Simulation summary

| Compound | Space group | Theory | States at the Fermi level per eV per atom of its element (Y 4d) | States at the Fermi level per eV per atom of its element (Rh 4d) | States at the Fermi level per eV per atom of its element (Pt 5d) |
|---|---|---|---|---|---|
| Y2RhPt5 | Pbam, orthorhombic | r2SCAN meta-GGA | 0.32 | 1.55 | 0.81 |